Calculations on Ca3Sb2S4Te2 (C2/m) with r2SCAN+D3(BJ) yield a lattice parameter along the a axis of 7.059 angstrom, a lattice parameter b of 4.075 angstrom and a lattice constant c of 20.10 angstrom.
With r2SCAN+SOC, we obtain for the Mo2Al (10-11) surface (P-3m1) (8.8 Å film) (remark: doubtful: it includes the strain energy of another functional's geometry) a surface formation energy of 2.53 J/m2.
Calculations on the (100) surface of IrRh2Co4 (C2/m) (8.5 Å film) with DFT-LDA (remark: doubtful: it includes the strain energy of another functional's geometry) yield a surface formation energy of 3.14 J/m2.
Calculations on a V(P)⁰ center in Ag3MnP2O8 (P-1) (42-atom cell) with PBE0 (remark: doubtful) yield a theoretical largest Eg near the Fermi energy of 2.136 eV, a theoretical gap between the highest occupied and lowest unoccupied levels of 2.136 eV, a M_tot per cell of 7 μ_B and a largest local magnetic moment (spin contribution) of 3.355 μ_B.
Calculations on a V(Zn)⁰ center in Zn2TiO4 (Fd-3m) (28-atom cell) with MS-B86bl yield a M_tot per cell of 1.998 μ_B and a largest local magnetic moment (spin contribution) of 0.132 μ_B.
With r2SCAN+SOC, we obtain for SrZn5 (P6/mmm) a D(E) averaged from about 0.4 eV below to about 0.4 eV above EF of 0.358 states/eV per atom.
With DFT-LDA, we obtain for ordered In0.5Ga0.25Al0.25As (I-42m) a theoretical gap between the highest occupied and lowest unoccupied levels of 0.197 eV.
Calculations on the (010) surface of TiCo (Pnma) (12.2 Å film) with HSE06 hybrid DFT yield a D(E) averaged from about 0.2 eV below to about 0.2 eV above EF of 0.473 states/eV per atom.
Calculations on Ta5MoIr6 (Amm2) (far pair) with SevenNet-0 (machine-learned potential) yield an energy of the pair relative to the two isolated defects of -0.029 eV.
Calculations on the ordered Mg0.25Zn0.75Te (11-20) surface (P3m1) (8.7 Å film) with DFT-LDA yield an electron affinity of 3.48 eV.
With r2SCAN+SOC, we obtain for ZrNb3C3 (R3m) (remark: doubtful: it includes the strain energy of another functional's geometry) a ΔHf of -0.66 eV per atom.
Calculations on B substituting for Si (site 3 of 5) in Ta3Si5C8 (Pm) (1 in 10) with HSE06 hybrid DFT (remark: doubtful: the cell isn't fully relaxed) yield a ΔE_sub of 1.38 eV.
With HISS, we obtain for a neutral O interstitial in K2H2FeOF5 (C2/c) (44-atom cell) a theoretical largest Eg near the Fermi energy of 5.404 eV, a theoretical gap between the highest occupied and lowest unoccupied levels of 5.404 eV, a M_tot per cell of 20 μ_B and a largest local magnetic moment (spin contribution) of 4.289 μ_B.
With DFT (PBEsol), we obtain for the CaMgCu (100) surface (P4/nmm) (12.7 Å film) a surface formation energy of 0.82 J/m2.
Calculations on a freestanding sheet of GaSBr (Pmn21) (1 layer) with DFT-LDA yield a theoretical Eg of 2.46 eV.
With HSE06 hybrid DFT, we obtain for S substituting for O (5-fold site) in YbCrO3 (Pnma) (1 in 24) (remark: 4f levels left out; 4f moments left out) a theoretical largest Eg near the Fermi energy of 3.573 eV, a theoretical gap between the highest occupied and lowest unoccupied levels of 3.573 eV, a M_tot per cell of 24 μ_B and a largest local magnetic moment (spin contribution) of 2.842 μ_B.
With r2SCAN meta-GGA, we obtain for an Ag(Au) center (4-fold site) in BaAu2GaSi (Cmme) (1 in 12) a ΔE_sub of 0.50 eV.
With DFT (PBEsol), we obtain for a Ge(P) center (site 2 of 4) in a sheet of SiP2 (1 in 32) a M_tot per cell of 0.995 μ_B and a largest local magnetic moment (spin contribution) of 0.102 μ_B.
Calculations on ordered BaAl1.5Ga0.5O4 (P3) with DFT (PBEsol) (remark: doubtful: the cell and its end members may not have kept one structure) yield an energy relative to the composition-weighted average of BaAl2O4 and BaGa2O4 in their P6322 forms of 1.841 meV atom⁻¹.
With r2SCAN meta-GGA, we obtain for a Se(S)⁰ center (site 1 of 2) in Sc4AuSeS2 (P2/m) (32-atom cell) an average outward displacement of the defect's nearest neighbors of 0.079 angstrom and a maximum displacement of a host atom from its unrelaxed position of 0.089 angstrom.
Calculations on the W2Al (11-20) surface (P-3m1) (13.3 Å film) with DFT (PBEsol) yield a workfunction of 4.94 eV.
With DFT-LDA, we obtain for an Au(i)⁰ center in Ni6AuAg3In2 (P3m1) (36-atom cell, from the pure elements) (remark: doubtful: it includes the strain energy of another functional's geometry) a formation energy E_f of -1.19 eV.
With MACE-MPA-0 (machine-learned potential), we obtain for ZrTi2VN4 (R-3m) a Voigt–Reuss–Hill shear modulus of 126.0 GPa, a polycrystalline Young's modulus (Hill) of 324.9 GPa, a C11 of 413.5 GPa, a C12 of 157.3 GPa, a C13 of 191.8 GPa and a C33 of 406.8 GPa.
Calculations on InBiO2 (R-3m) with r2SCAN meta-GGA yield a lattice parameter along the a axis of 3.352 angstrom and a lattice constant c of 20.72 angstrom.